Calculated properties

[r2SCAN meta-GGA] SrAu5Al (I-4m2): CIELAB lightness = 85, a* (CIELAB colour) = -4, color parameter b* = 8, chroma in the CIE L*a*b* colour space = 9
[r2SCAN meta-GGA] Hf2TiPtN (No. 123): CIELAB lightness = 74, a* (CIELAB colour) = 2, color parameter b* = 0.00, chroma in the CIE L*a*b* colour space = 2
[r2SCAN meta-GGA] Ti4MoBi (C2/m): CIELAB lightness = 79, a* (CIELAB colour) = 0.00, color parameter b* = 1, chroma in the CIE L*a*b* colour space = 1
[r2SCAN meta-GGA] SrPdAuGa2 (No. 119): CIELAB lightness = 87, a* (CIELAB colour) = -4, color parameter b* = 13, chroma in the CIE L*a*b* colour space = 13
[r2SCAN meta-GGA] LaRhGeF (No. 129): CIELAB lightness = 73, a* (CIELAB colour) = 0.00, color parameter b* = 4, chroma in the CIE L*a*b* colour space = 4
[r2SCAN meta-GGA] Ta4Mo3Pt (Pmmm): CIELAB lightness = 83, a* (CIELAB colour) = -2, color parameter b* = 7, chroma in the CIE L*a*b* colour space = 8
[r2SCAN meta-GGA] MgZr3Zn2 (P4/mmm): CIELAB lightness = 81, a* (CIELAB colour) = -1, color parameter b* = 0.00, chroma in the CIE L*a*b* colour space = 1
[r2SCAN meta-GGA] Zr6As2S (No. 12): CIELAB lightness = 77, a* (CIELAB colour) = -1, color parameter b* = 3, chroma in the CIE L*a*b* colour space = 3
[r2SCAN meta-GGA] Ca3Ga4Al7 (No. 12): CIELAB lightness = 83, a* (CIELAB colour) = 0.00, color parameter b* = -2, chroma in the CIE L*a*b* colour space = 2
[r2SCAN meta-GGA] NiCu6Ga (No. 139): CIELAB lightness = 85, a* (CIELAB colour) = -1, color parameter b* = 7, chroma in the CIE L*a*b* colour space = 7
[r2SCAN meta-GGA] ZrNiIr (No. 194): CIELAB lightness = 77, a* (CIELAB colour) = 1, color parameter b* = 4, chroma in the CIE L*a*b* colour space = 4
[r2SCAN meta-GGA] SrAg3Ga2 (No. 12): CIELAB lightness = 89, a* (CIELAB colour) = -1, color parameter b* = 11, chroma in the CIE L*a*b* colour space = 11
[r2SCAN meta-GGA] Sr2Ag3In4Al (P-4m2): CIELAB lightness = 80, a* (CIELAB colour) = 3, color parameter b* = 7, chroma in the CIE L*a*b* colour space = 8
[r2SCAN meta-GGA] Ni5GaB (No. 123): CIELAB lightness = 83, a* (CIELAB colour) = -1, color parameter b* = 3, chroma in the CIE L*a*b* colour space = 3
[r2SCAN meta-GGA] TlLaO (No. 129): CIELAB lightness = 82, a* (CIELAB colour) = -4, color parameter b* = 3, chroma in the CIE L*a*b* colour space = 4
[r2SCAN meta-GGA] Nb5Ir4Pt (P4/mmm): CIELAB lightness = 80, a* (CIELAB colour) = -2, color parameter b* = -2, chroma in the CIE L*a*b* colour space = 3